* vertical MoSe2/HfNBr heterostructure of monolayers: r2SCAN+rVV10 with HSE06 band edges barrier height for electrons going from HfNBr to MoSe2 0.205 eV
* vertical WS2/PdS2 heterostructure of monolayers: r2SCAN+rVV10 with HSE06 band edges barrier height for electrons going from PdS2 to WS2 0.202 eV
* vertical WSeS/PtSe2 heterostructure of monolayers: r2SCAN+rVV10 with HSE06 band edges barrier height for electrons going from PtSe2 to WSeS 0.111 eV
* vertical BN/PtTeSe heterostructure of monolayers: r2SCAN+rVV10 with HSE06 band edges barrier height for electrons going from PtTeSe to BN 3.43 eV
* vertical YOBr/ZrNBr heterostructure of monolayers: r2SCAN+rVV10 with HSE06 band edges barrier height for electrons going from ZrNBr to YOBr 2.32 eV
* vertical ZrNI/ZrSe2 heterostructure of monolayers: r2SCAN+rVV10 with HSE06 band edges barrier height for electrons going from ZrSe2 to ZrNI 0.678 eV
* ZrSe2 on MoSeTe: r2SCAN+rVV10 with HSE06 band edges (remark: unreliable, as it has next to no gap) barrier height for electrons going from MoSeTe to ZrSe2 -1.31 eV
* vertical MgI2/BiOI heterostructure of monolayers: r2SCAN+rVV10 with HSE06 band edges barrier height for electrons going from BiOI to MgI2 2.42 eV
* vertical WSSe/phosphorene heterostructure of monolayers: r2SCAN+rVV10 with HSE06 band edges barrier height for electrons going from phosphorene to WSSe 0.477 eV
* vertical Mo0.25W0.75S2/MoSTe heterostructure of monolayers: r2SCAN+rVV10 with HSE06 band edges barrier height for electrons going from MoSTe to Mo0.25W0.75S2 -0.605 eV
* vertical CH/MgAl2S4 heterostructure of monolayers: r2SCAN+rVV10 with HSE06 band edges barrier height for electrons going from MgAl2S4 to CH 1.89 eV
* vertical LaOBr/HgI2 heterostructure of monolayers: r2SCAN+rVV10 with HSE06 band edges barrier height for electrons going from HgI2 to LaOBr 1.55 eV